Au1 C1 La3 (P2_1/m, no. 11) by DFT (r2SCAN) => n(La 5d) per atom summed over filled states 2.1, n(La 4f) per atom summed over filled states 0.2, centre of gravity of the occupied La 4f states with respect to the Fermi energy -1.72 eV, n(Au 5d) per atom summed over filled states 9.6, centre of gravity of the occupied Au 5d states with respect to the Fermi energy -4.87 eV, n(C 2p) per atom summed over filled states 3.1